Si-site Ga in low quartz (SiO2) (charge +1, spin 1, about C1 symmetry, nucleus: Si with 4 O at 1.58 to 1.69 Å, 1.69 Å from the atom with the most spin, the higher in isotropic coupling's size of 2 such) was studied in PBEsol on HSE06 geometries (remark: HSE06, which gave the structure, may spread the hole too far; the isotropic part lacks core polarization), where its ²⁹Si Fermi contact term equals 11.5 MHz and its anisotropic ²⁹Si hyperfine constant b (A∥ = a + 2b) equals -0.23 MHz.
Hf-site Rh in m-HfO2 (net magnetization 1 μB (q = -2), 0 μB (q = -3), metastable geometry for q = -2) was studied in HSE06 hybrid DFT (remark: such energies were too low in their lab check), where its vertical emission energy for radiative electron capture at charge state -2 equals 0.62 eV and its vertical photoionisation energy for electron release from charge state -3 equals 2.50 eV.
Within r2SCAN meta-GGA, Cl on N's site in wurtzite AlN [P63mc] (charge +2, atom: N with 5 Al at 1.93 to 2.28 Å, 4.7 Å from the defect) is found to have a ground-state Bader charge of N of -2.43 e and a Bader charge difference Δq of N (defective minus pristine crystal) of -0.03 e.
Within PBEsol (partly with r2SCAN force constants) + T-matrix and Boltzmann transport, P-site Ge in zincblende AlP [#216] (defects of charge -1, ignoring scattering from mobile carriers) (remark: the same calculation in r2SCAN missed its lab check on dopants that give free carriers; the defect's scattering is probably a little low) is found to have a lattice thermal conductivity (LTC) with 1 × 10^17 defects/cm^3 at T = 300 K of 82.5 W/(m K), a phonon heat conductivity for 1 × 10¹⁸ defects per cubic centimetre at 300 K of 81.2 W/(m K), a 300 K lattice thermal conductivity at a defect density of 1E19 cm-3 of 72.4 W/(m K), a κph (T = 300 K, N_def = 1 × 10²⁰ cm⁻³) of 47.7 W/(m K) and a lattice part of the thermal conductivity at 300 K with 1 × 10²¹ defects per cm³ of 21.0 W/(m K).
the reaction step from Al(CH3)3* and MoOCl3* to Al(CH3)3Cl* and MoOCl2* on the Mo(110) facet was studied in harmonic transition-state theory on RPBE//rev-vdW-DF2 (remark: only an estimate, as no saddle converged), where its log10(kf/s⁻¹) at 200 °C, per site at unit coverages equals 0.8, its log10(kf/s⁻¹) at 300 °C, per site at unit coverages equals 3.1 and its log10(kf/s⁻¹) at 400 °C, per site at unit coverages equals 4.6.
The band of the symmetric Mo-O stretch of O bonded to Mo (one mode per cell) at the reacting site after the step Si-H* + MoO2Cl2 → Si-MoO2Cl* + HCl on Si(111) with 100% of its topmost atoms present as Si–H (one H each) (cell area 1.2 nm²) was studied in DFT (PBEsol) (remark: not checked against measurements; the product may have lower forms), where its surface-normal component of the infrared intensity per cell equals 15 km/mol.
SiH3SiH2 adsorbed on Cl-precovered Rh(111) with 4.0 Cl atoms per nm² (surface cell area 1.01 nm²) was studied in optB88-vdW//rev-vdW-DF2 (remark: the same calculation in rev-vdW-DF2 missed its lab check on clean surfaces; a bond is so stretched that an adsorbate may be little more than its pieces; an adsorbed state may be short-lived), where its formation energy (reference species: SiH4(g), H2(g)) equals -3.09 eV.
Within DFT (PBEsol), the band of the rock of CH3 bonded to Si (mixed with the antisymmetric Si-C stretch of CH3 bonded to Si; the 2nd highest in wavenumber of 3 such; 2 modes per cell) at the reacting site after the step N-H* + SiMe2(NMe2)2 → N-SiMe2(NMe2)* + HNMe2 on β-Si3N4(0001) with 6.0 NH2 and 6.0 NH per nm² (1.5 nm² cell) (remark: not checked against measurements; the product may have lower forms; rough, from few k-points) is found to have a sum of the two in-plane components of the infrared intensity per cell of 160 km/mol.
the aqueous cleavage of the Si-N bond of Si(NH2)3-NHSiH3 (a cluster model of silicon nitride) by water (helped by HF) (3 further explicit waters, etchant at 1 mol/L, associative path) was studied in LC-ωPBE-D3(BJ)/SMD//B3LYP-D4 (remark: this method missed its lab check), where its Gibbs free energy change at 25 °C on going from the separated reactants to transition state 4 (breaking of the Si-N bond) equals -11.2 kJ mol⁻¹ and its Gibbs energy ΔG of the post-reactive complex relative to the reactants at infinite separation (25 °C) equals -87.5 kJ mol⁻¹.
A surface O atom (bonded to H and Ga, and to Zr of the adsorbate; donating an H bond to O; 1.1 Å below the adsorbate-free surface's top heavy atom) beside intact adsorbed ZrCp(NMe2)3 on OH-terminated amorphous InGaZnO4 (6.9 OH nm⁻²) (at a coverage of 0.86/nm²) was studied in r2SCAN+rVV10 (remark: one small patch, and a learned potential made the glass; the surface is metastable, as it has a lower form; at best metastable, as a reacted form is lower), where its d(O–H) equals 0.97 Å, its d(O–Ga) equals 1.94 Å, its O–Zr bond length to the adsorbate equals 2.12 Å and its H···O distance of the donated hydrogen bond equals 2.29 Å.
The reaction MoO2Cl2 → MoO2Cl* + Cl* (dissociative adsorption) on Ru(0001), with a quarter layer of O in hcp hollows (2×2) (1.01 nm² cell) was studied in RPBE//r2SCAN+rVV10 (remark: not checked against measurements; the path was followed in a higher electronic state), where its ΔE_ads before reaction (negative if bound) equals -0.09 eV.
The reaction O-H* + butanal → O-(butanal·H)* on amorphous TiO2 surface with an OH density of 4.1 nm⁻² (surface cell area 1.46 nm², p = 10 Pa) was studied in transition-state theory on r2SCAN+rVV10 (remark: this method missed its lab check on sticking probabilities; one patch of a glass that a learned potential made), where its Arrhenius activation energy Ea with the adsorbed state as initial state, T = 250 °C equals 0.54 eV, its log10 of the attempt frequency for reaction from the adsorbed state in s⁻¹ at 250 °C equals 12.0, its lg(k/s⁻¹) for the reaction starting from the adsorbed state, 250 °C equals 6.7, its decadic logarithm of the reverse reaction rate constant, k in s⁻¹, at 250 °C equals 10.3 and its log10(forward TOF / s⁻¹) at 250 °C, without the back reaction equals 3.9.
Within detailed balance with unit sticking on rev-vdW-DF2, tmeda adsorbed on Ni/Si-terminated NiSi(010) (axes b < a < c) (tmeda: tetramethylethylenediamine) (remark: this method missed its lab check on binding energies) is found to have a log10 of the desorption rate constant in s⁻¹ at 200 °C of 4.1, a log10 of the desorption rate constant in s⁻¹ at 300 °C of 6.7 and a log10 of the desorption rate constant in s⁻¹ at 400 °C of 8.5.
the reaction AlH2(acac)* → AlH(acac)* + H* on Al-terminated θ-CuAl2(001) (acac: acetylacetonate) was studied in rev-vdW-DF2 (remark: this method puts whole depositions too far uphill; the surface itself rearranges), where its reaction energy E_rxn, non-interacting separate adsorbates equals 0.13 eV.
Within transition-state theory on r2SCAN+rVV10, the reaction SiMe3* → SiMe2* + Me* (further dissociation; following SiMe3(NMe2) → SiMe3* + NMe2*; the grafted Si is bonded to three Cu of the surface) on bare Cu(111) surface (0.88 nm² surface cell) (remark: not checked against measurements) is found to have a log10 of k in 1/s for the activated step at a temperature of 100 °C of -1.3, a log10 of k in 1/s for the activated step at a temperature of 200 °C of 1.7, a log10 of k in 1/s for the activated step at a temperature of 300 °C of 3.7 and a log10 of k in 1/s for the activated step at a temperature of 400 °C of 5.1.
Lu-doped tetragonal (P42/nmc) Hf0.5Zr0.5O2 with Lu on 6.25% of cation sites and compensating vacancies on 1.56% of O sites (εxx = εyy = 0% referred to the polar phase's (001) plane, this phase's own lowest-energy orientation, one SQS realization, Hf15Zr15Lu2O63) was studied in DFT (PBEsol) (remark: not checked against measurements; the tetragonal cell is distorted, and is tetragonal only on average), where its ε∞ (mean) equals 5.26.
Sn_Ga with added H near the a-SiO2/a-InGaZnO4 interface (within non-crystalline InGaZnO4, 2.6 Å from interface no. 1) was studied in r2SCAN meta-GGA (remark: one site in one model; not checked against measurements), where its Eb (positive if bound) vs. interstitial H 6.0 Å into amorphous InGaZnO4, EF at the valence band maximum of amorphous InGaZnO4 equals -0.34 eV, its E_bind (> 0 if bound) relative to interstitial H 6.0 Å into amorphous InGaZnO4, EF at mid-gap (a-InGaZnO4) equals -0.34 eV and its hydrogen binding energy with respect to interstitial H 6.0 Å into amorphous InGaZnO4 (positive = bound), Fermi level at the conduction-band minimum of amorphous InGaZnO4 equals -0.34 eV.
gaseous GeHBr3 (name: tribromogermane) was studied in binary-encounter-Bethe (BEB) theory on Hartree-Fock orbitals with an ωB97M-V threshold (remark: not checked against measurements), where its total ionisation cross section σ_ion for 100 eV electrons equals 13.7 Å², its total ionisation cross section σ_ion for 200 eV electrons equals 10.2 Å², its total ionisation cross section σ_ion for 500 eV electrons equals 5.70 Å² and its total ionisation cross section σ_ion for 1000 eV electrons equals 3.38 Å².
Within DD-r2SCAN, C-site F in 4H-SiC (at the k site of the C sublattice, magnetization 0 μB (charge state +3) and 1 μB (charge state +2), metastable geometry in charge state +3) (remark: one charge is never the lowest (negative U); other motions may carry the capture; such barriers missed their lab check, and real ones can be far lower) is found to have an Eb (Marcus), electron capture, q = +3 of 0.98 eV.
Within r2SCAN+rVV10, Si2H6 adsorbed at the bare (110) facet of RuAl (coverage 1.00 per nm², reacted: split into 2 × SiH (on Ru) and 4 × H (on Ru), 4 Si-H and 1 Si-Si bonds opened) is found to have a shortest bond from adsorbate Si to surface Ru of 2.27 Å and a shortest bond from adsorbate H to surface Ru of 1.76 Å.
An O atom (bonded to 3 In and 1 Ga; 2.82 Å from the defect) at interstitial H (charge -1; as H on metal; nearest metals Zn at 1.8 Å, In at 1.8 Å, Zn at 3.0 Å, Ga at 3.0 Å and In at 3.0 Å) in amorphous multicomponent oxide with In, Ga and Zn cations in a mole ratio of 2:1:2 was studied in r2SCAN meta-GGA (remark: not checked against measurements; a learned potential made the glass; usually not the lowest form at this charge; includes a lasting rearrangement of the glass; without the cell's charged background, about 0.2 eV higher per unit of positive charge; with the core hole its sign may differ), where its O 1s binding energy shift in the initial-state approximation, relative to the O mean in the pristine film equals 0.15 eV and its initial-state O 1s core-level binding energy shift relative to the same atom in the defect-free structure equals 0.02 eV.
Within r2SCAN meta-GGA, a pair made of O-site N and Zn-site Si in zincite (ZnO) (charge +1, atom: O with 1 Si at 1.69 Å and 3 Zn at 2.09 to 2.14 Å, 1.7 Å from the defect) is found to have a ground-state Bader charge of O of -1.48 e and a Bader charge difference Δq of O (defective minus pristine crystal) of -0.21 e.
N occupying the oxygen site in amorphous 5:1:3 In-Ga-Zn oxide (nearest neighbors of the original O atom: Zn (1.99 Å), In (2.08 Å), Zn (2.12 Å), In (2.19 Å), EF = EC, vs. ½N2 and ½O2) was studied in r2SCAN meta-GGA (remark: a learned potential made the glass; not checked against measurements, and a related check on crystals missed; a single hole may be bound too weakly; one site in one model; may include the glass's own relaxation), where its formation energy of the defect in the 0 charge state equals 4.42 eV.
Within LAK on r2SCAN geometries, an O atom (bonded to 4 In at 2.07 to 2.54 Å) in amorphous multicomponent oxide with In, Ga and Zn cations in a mole ratio of 5:1:6 (quenched sample no. 1, free of defects) (remark: such values missed their lab check; a learned potential made the glass) is found to have a ¹⁷O quadrupolar coupling constant C_Q of 3.38 MHz.